| Formula | Space group | Case | Functional | Remark | Result |
|---|---|---|---|---|---|
| Tc2MoTi | Fm-3m | - | r2SCAN | - | volume 14.8 Å³ per atom |
| GaIn2BiS6 | P2_1/m | H in an interstitial position | the study of a defect in DD-RSH-CAM (with r2SCAN+rVV10's lattice and size correction) | - | defect's acceptor level by DD-RSH-CAM, above the valence-band top 2.21 eV; defect's deepest level by DD-RSH-CAM, from the nearer band edge 0.81 eV; interstitial hydrogen's donor level below the conduction-band bottom, by DD-RSH-CAM 0.81 eV; formation energy of interstitial H⁺ at the valence-band top, from H2 gas, by DD-RSH-CAM -0.61 eV |
| AlCuTeSe | I2_12_12_1 | - | r2SCAN+rVV10, harmonic | - | lowest optical phonon at Γ (negative if imaginary) by r2SCAN 58 cm⁻¹; highest phonon at Γ without the LO shift by r2SCAN 344 cm⁻¹; lowest phonon among the waves that double the cell (negative if imaginary) by r2SCAN 46 cm⁻¹; most imaginary phonon (negative, or 0 if there is none) by r2SCAN 0 cm⁻¹; top of the phonon spectrum by r2SCAN 362 cm⁻¹; mean phonon frequency by r2SCAN 173 cm⁻¹ |
| Ga5FeSc(112) surface | P4/mmm | - | r2SCAN | - | surface energy 1.22 J/m² |
| CuSb | P6_3/mmc | - | PBEsol | - | density 8.17 g/cm³; energy above competing phases 2 meV/atom; states at Fermi level 0.46 per eV per atom |
| SrTe3O8 | P42/m | As on Te's site | the study of a defect (r2SCAN, against HSE06's band edges) | - | defect's formation energy in mid-gap, under the growth that favours it 1.52 eV |
| Bi2Mg2Ba | P-3m1 | elements: metals | r2SCAN | another defect is cheaper | energy of the cheapest swap of two unlike atoms 2.89 eV |
| La2Ba2Se5 | Cmce | - | the study of doping limits (r2SCAN+rVV10, against HSE06's band edges) | - | n-type doping limit below the conduction-band bottom -0.44 eV; p-type doping limit above the valence-band top 0.69 eV; higher doping limit 0.69 eV |
| Bi4As2Se3 | P-3m1 | - | r2SCAN+D4 | - | magnetic moment 0.00 μB per atom |
| SnSrO2(100) surface | Pmmn | against: water | HSE06, as a correction to r2SCAN+rVV10 | - | ionisation energy by HSE06 4.77 eV; electron affinity by HSE06 2.99 eV |
| PbAgSbTe3 | P3m1 | neutral vacant Ag site, Ag-rich regime | r2SCAN+rVV10 | - | formation energy 0.13 eV |
| SnPbTe2 | R-3m | - | r2SCAN | - | density 7.16 g/cm³; energy above competing phases 4 meV/atom; cohesive energy 3.02 eV/atom |
| Al2Te5(20-1) surface | C2/m | - | the study of adsorption in HSE06+D4 (starting from r2SCAN+rVV10's structures) | - | adsorption energy of CO by HSE06+D4 -0.10 eV |
| Zn2K4Cs2O5 | C2/m | - | the study of doping limits (r2SCAN, against HSE06's band edges) | - | p-type doping limit above the valence-band top 0.30 eV |
| sodalite-type Al6Sr4O12Se(111) surface | - | - | r2SCAN | may be polar | surface energy 1.37 J/m² |
| Ta4Ba3O12 | Im-3m | - | r2SCAN | - | magnetic moment 0.00 μB per atom |